Simulation summary

The (100) surface of RbLiCl2 [Cmcm] (4.1 Å film) was studied in r2SCAN+D4+SOC (remark: doubtful: it includes the strain energy of another functional's geometry), where its surface energy equals 0.3 J/m2.

Within HSEsol, a sheet of ordered GeS0.25Se0.75 is found to have a calculated widest gap near the Fermi level of 1.340 eV and a calculated gap between filled and empty levels of 1.340 eV.

A (0001) film of HfTa2Nb2 (about 10 Å thick (on the ordered crystal's own axes)) was studied in rev-vdW-DF2, where its density of states within about 0.2 eV of the Fermi level equals 1.426 states/eV per atom.

The neutral Se(Te) defect (site 1 of 2) in MoSe2Te4W2 [P-6m2] (36-atom cell) was studied in r2SCAN0, where its calculated widest gap near the Fermi level equals 0.848 eV and its calculated gap between filled and empty levels equals 0.848 eV.

Rh2RuZr3(10-10) [P-3m1] (11.9 Å film) was studied in hybrid DFT (HSE06), where its density of states within about 0.2 eV of the Fermi level equals 0.609 states/eV per atom.

Ti2MnRh2AuAl2 [P-4m2] was studied in r2SCAN+rVV10, where its density of states within about 0.4 eV of the Fermi level equals 0.360 states/eV per atom.

A neutral Ru-on-Ta antisite in Ta2W2Ru [I4/mmm] (25-atom cell, from the pure elements) was studied in SevenNet-l3i5 (machine-learned potential), where its formation energy equals -0.1 eV.

Within DFT (r2SCAN), a (11-20) film of CuFeSb (about 8 Å thick) is found to have a work function of 4.5 eV.

Si substituting for Ga in LaGa3 [P63/mmc] (1 in 18) was studied in DFT (PBEsol), where its substitution energy equals 0.1 eV.

In the lab, AgCl (Fm-3m) shows an ionisation energy of 7.55 eV (UPS). rock-salt AgCl(001) [Fm-3m] (8.2 Å film) was studied in PBE0@PBE, where its ionization energy equals 7.0 eV.

Within DFT (PBEsol), the neutral Vac(Y) defect (next to 5 Al, 6 Y and 4 Zn) in Al3Y3Zn2 [Cmcm] (48-atom cell) is found to have a density of states within about 0.4 eV of the Fermi level of 0.661 states/eV per atom.

Within hybrid DFT (HSE06), Ir3Mn [Pm-3m] is found to have a net magnetic moment of 0.7 μB/atom.

Within r2SCAN+SOC, FeLaSi2 [Cmcm] is found to have a density of states within about 0.4 eV of the Fermi level of 0.545 states/eV per atom.

Within DFT (PBEsol), the (11-20) surface of ZrFeSb [P63mc] (6.5 Å film) is found to have a mean distance to the nearest neighbour of 2.566 Å, a distance between the film's outermost nuclei of 4.598 Å and a shortest distance between two atoms of 2.525 Å.

The (100) surface of Sn2HgBi2 [P-1] (8.8 Å film) was studied in DFT (PBEsol), where its work function equals 4.3 eV.

AgCl4Cs2Li [P4mm] was studied in DFT (r2SCAN), where its reflectance at 589 nm equals 7.428 %, its refractive index at 589 nm equals 1.749, its extinction coefficient at 589 nm equals 0.000, its refractive index at 193 nm equals 2.152 and its extinction coefficient at 193 nm equals 0.162.